Task: estimate the GGA-PBE result for TbIrAl₄Si₂ (#123) (NSP calculation).
Answer: average volume per atom 17.9 Å³ per atom

Q: What does GGA-PBEsol give for Sr2Ca (P-3m1)?
A: The average volume per atom is 47.9 Å³ per atom.

Task: estimate the r²SCAN result for SrBe(CN₂)₂ (#122).
Answer: average volume per atom 12.2 Å³ per atom

Task: estimate the r2SCAN+rVV10 result for AgPb₂BS₄ (#38).
Answer: average volume per atom 22.4 Å³ per atom